Calculated properties

NiAl (Pm-3m), interstitial He, most stable site, He next to 1 Ni and 1 Al | r²SCAN | Bader charge on He -0.18 e | He Bader volume 4.0 Å3